| crystal | space group | system | experimental value | functional | remark | result |
|---|---|---|---|---|---|---|
| triclinic BaGa2SiS6 | #1 | electron carriers | - | r2SCAN + spin-orbit coupling | - | Seebeck coefficient (1e+18 cm⁻³ doping, 600 K) -520 μV/K; Seebeck coefficient (1e+19 cm⁻³ doping, 600 K) -325 μV/K; Seebeck coefficient (1e+20 cm⁻³ doping, 600 K) -157 μV/K; Seebeck coefficient (1e+21 cm⁻³ doping, 600 K) -79 μV/K |
| marcasite FeTe2 | #58 | electron carriers | - | r2SCAN + spin-orbit coupling | The undoped crystal's own electrons and holes change the coefficient by 10 μV/K or more up to 10¹⁹ per cm³ at 600 K and up to 10²⁰ at 900 K, and the second set's often at heavier doping and lower temperature too. Those values, of which some even have their sign reversed, hang on the gap, and on giving electrons and holes the same relaxation time. r2SCAN usually makes a gap too narrow | highest power factor normalised by the relaxation time at room temperature 21 ×10¹⁰ W/(m K² s); highest power factor normalised by the relaxation time at 600 K 69 ×10¹⁰ W/(m K² s); highest power factor normalised by the relaxation time at 900 K 100 ×10¹⁰ W/(m K² s) |
| orthorhombic Pd5Al3 | #55 | - | - | r2SCAN meta-GGA | - | per-axis rms displacement of Pd atoms from equilibrium at 298 K 0.080 Å; per-axis rms displacement of Al atoms from equilibrium at 298 K 0.085 Å |
| rutile VO2 | #136 | - | electronic permittivity 9 (rutile, along c, 353 K, metallic phase, free-carrier contribution excluded, infrared lattice modes); VO2 (P42/mnm): refractive index 1.57 (film, at 1000 nm, 341 K, metallic state, at transition) | PBEsol+U | has imaginary modes | ε_∞ 11.3; refraction index 3.36; birefringence 0.243; below-gap reflectance 0.293; electronic polarisability 5.43 Å³ per formula unit; frequency of the highest polar LO mode 769 cm^-1 |
| tetragonal Ir2NbAl | #123 | - | - | r2SCAN meta-GGA | - | TCR at room temperature 0.36 % per K; resistivity ρ at T = 77 K 1.5 micro-ohm cm; ρ_wire (8 nm, 300 K, best of three axes) 15 micro-ohm cm; current-weighted carrier mean free path ℓ (300 K) 16 nm; Drude momentum relaxation time at room temperature 12 fs; electronic part of the thermal conductivity at room temperature derived from the electrical resistivity via the W–F law 84 W/(m·K) |
| RbK2GdV2O8 | P-3m1 | - | - | r2SCAN meta-GGA | - | shortest V–O distance 1.65 Å; shortest Gd–O distance 2.28 Å; shortest K–O distance 2.59 Å; shortest Rb–O distance 3.07 Å |
| La5GaTe8 | I-4 | electrons | - | HSE06 + spin-orbit coupling | - | Seebeck coefficient (1e+18 cm⁻³ doping, 300 K) -399 μV/K; Seebeck coefficient (1e+19 cm⁻³ doping, 300 K) -211 μV/K; Seebeck coefficient (1e+20 cm⁻³ doping, 300 K) -85 μV/K; Seebeck coefficient (1e+21 cm⁻³ doping, 300 K) -59 μV/K |
| monoclinic C14H10CoN8O2 | #12 | - | - | r2SCAN+rVV10 | has imaginary modes | largest imaginary phonon frequency -47 cm^-1; ω_max 3255 cm^-1 |
| monoclinic RbCO2N5 | #9 | - | - | r2SCAN meta-GGA | - | frequency of the highest polar LO mode 1569 cm^-1 |
| monoclinic MnOF | #12 | - | - | r2SCAN+U | - | Mn-projected mean phonon frequency 280 cm^-1; O-projected mean phonon frequency 462 cm^-1; F-projected mean phonon frequency 289 cm^-1 |
| monoclinic Na2In2SiS6 | #9 | - | - | r2SCAN meta-GGA | - | stiffness coefficient c46 0.4 GPa |
| rhombohedral Cs4CaMg3F12 | #166 | holes in the valence band | - | r2SCAN + spin-orbit coupling | The holes are so heavy that they may hop rather than move in bands, which the calculation assumes | Seebeck coefficient (1e+18 cm⁻³ doping, 600 K) 857 μV/K; Seebeck coefficient (1e+19 cm⁻³ doping, 600 K) 659 μV/K; Seebeck coefficient (1e+20 cm⁻³ doping, 600 K) 460 μV/K; Seebeck coefficient (1e+21 cm⁻³ doping, 600 K) 261 μV/K |